Computed values

* Ni2SnAs (Pbcm), (211) surface, no spin: r²SCAN+rVV10 work function φ 4.6 eV
* Ti6Ta2Co17Al6Si (Fm-3m): DFT (r2SCAN) modulus of elasticity in shear 113 GPa, E-modulus 284 GPa
* KPd₂ (P6₃/mmc): DFT (r2SCAN) V/N 20 A^3/atom
* TiZn₂Ga (P4/mmm), spin polarisation off: DFT (r2SCAN) V/N 15 A^3/atom
* CaGa₂O₄ (Pna2₁): DFT (r2SCAN) mass density 4.43 g cm⁻³, decomposition energy ΔEd (compound minus competing phases) -2 meV per atom, cohesive energy per atom 5.16 eV atom⁻¹
* Nb₄MoO₁₃ (Pm), Heᵢ center: DFT (r2SCAN) binding energy of an extra helium atom to the host lattice -0.10 eV, volume change on inserting one He atom 0.7 Å3, He-induced change in net cell magnetic moment (one atom added) 0.00 Bohr magnetons
* Mg₂SnSe₄ (P2/m), ion: Ag, by: interstitial, directions: 1: a learned potential (on structures that it relaxed and DFT didn't) silver interstitial migration energy along the most favorable pathway (machine-learning potential) 0.62 eV
* Sc₆Nb₃C₈ (P-31m): DFT-LDA modulus of elasticity in shear 136 GPa, E-modulus 331 GPa
* Ta₂W₂Co₂PbSn (Pmm2): DFT (r2SCAN) mass density 13.85 g cm⁻³, decomposition energy ΔEd (compound minus competing phases) 340 meV per atom, cohesive energy per atom 5.73 eV atom⁻¹, DOS at EF 0.40 per eV per atom
* Nb20Ir3Ga7 (Pm): DFT (r2SCAN) bulk modulus K 192 GPa
* GdLuGaAlO₆ (I4₁/a): hybrid DFT (HSE06) ε∞ 3.58, wavenumber of the lowest optical phonon at the Γ point 64 cm-1, maximum zone-center phonon frequency with LO-TO splitting 795 cm-1
* cuprite-type Ag₂O: DFT (r2SCAN) net spin moment 0.0 μB per atom